Simulation summary

formula	system	method	remark	result
non-crystalline Ga-Zn oxide of metal composition Ga:Zn = 2:1	O atom (bonded to 2 Ga and 2 Zn at 1.85 to 2.11 Å), melt-quench model no. 7, without defects	r²SCAN with semicore states	such values missed their lab check; a learned potential made the glass	quadrupole coupling C_Q of ¹⁷O 3.17 MHz
non-crystalline In-Zn oxide of metal composition In:Zn = 1:2	O atom (bonded to 1 In and 3 Zn; to 1 In and 4 Zn without the defect; 3.58 Å from the defect) at an O vacancy (charge +2; the missing O was bonded to 4 Zn; nearest metals Zn at 2.0 Å, Zn at 2.4 Å, Zn at 2.8 Å, Zn at 2.8 Å and Zn at 3.1 Å)	HSE06 on r²SCAN geometries	such values missed their lab check; a learned potential made the glass; includes a lasting rearrangement of the glass	quadrupole coupling C_Q of ¹⁷O 3.17 MHz
amorphous In-Ga-Zn oxide (In:Ga:Zn = 2:1:1)	O atom (bonded to 2 In and 1 Ga; 2.84 Å from the defect) at an O vacancy with one H 2.1 Å away (charge -1; as H on metal; the missing O was bonded to 2 In and 1 Ga; the metals nearest to the vacant site are Ga at 1.5 Å, In at 1.7 Å, In at 2.3 Å, Ga at 3.8 Å and In at 3.9 Å)	LAK on r²SCAN geometries	such values missed their lab check; a learned potential made the glass; metals trap two of the electrons, and in HSE06 such forms are almost never as stable as charge +1	quadrupole coupling C_Q of ¹⁷O 5.22 MHz
non-crystalline Ga-Zn oxide of metal composition Ga:Zn = 1:2	O atom (bonded to 1 Ga and 3 Zn; 3.42 Å from the defect) at an O vacancy (charge +2; the missing O was bonded to 4 Zn; nearest metals Zn at 2.4 Å, Zn at 2.5 Å, Zn at 2.7 Å, Zn at 2.8 Å and Zn at 3.2 Å)	r2SCAN	such values missed their lab check; a learned potential made the glass	quadrupole coupling C_Q of ¹⁷O 3.18 MHz; field-gradient asymmetry η 0.28
non-crystalline Ga-Zn oxide of metal composition Ga:Zn = 1:5	O atom (bonded to 4 Zn; 2.97 Å from the defect) at an O vacancy holding one H (charge -1; as H on metal; the missing O was bonded to 4 Zn; nearest metals Zn at 1.6 Å, Zn at 1.7 Å, Zn at 1.7 Å, Zn at 2.2 Å and Zn at 3.5 Å)	LAK on r²SCAN geometries	such values missed their lab check; a learned potential made the glass; metals trap two of the electrons, and in HSE06 such forms are almost never as stable as charge +1	quadrupole coupling C_Q of ¹⁷O -1.74 MHz
non-crystalline Ga-Zn oxide of metal composition Ga:Zn = 5:1	O atom (bonded to 2 Ga and 1 Zn; 3.47 Å from the defect) at an O vacancy holding two H (charge 0; as two H on metals; the missing O was bonded to 2 Ga and 1 Zn; nearest metals Ga at 1.7 Å, Ga at 1.9 Å, Zn at 2.0 Å, Ga at 3.0 Å and Ga at 3.2 Å)	HSE06 on r²SCAN geometries	such values missed their lab check; a learned potential made the glass	quadrupole coupling C_Q of ¹⁷O -5.70 MHz
non-crystalline In-Ga oxide of metal composition In:Ga = 1:5	O atom (bonded to 3 Ga; 2.55 Å from the defect) at interstitial H (charge +1; as a hydroxyl; nearest metals Ga at 2.4 Å, Ga at 2.5 Å, Ga at 2.6 Å, Ga at 3.0 Å and Ga at 3.4 Å)	r2SCAN	such values missed their lab check; a learned potential made the glass	quadrupole coupling C_Q of ¹⁷O 3.71 MHz; field-gradient asymmetry η 0.75
amorphous In-Ga-Zn oxide (In:Ga:Zn = 2:1:3)	O atom (bonded to 2 In and 2 Zn at 2.00 to 2.16 Å), defect-free, quenched sample 7	r²SCAN with semicore states	such values missed their lab check; a learned potential made the glass	quadrupole coupling C_Q of ¹⁷O 2.93 MHz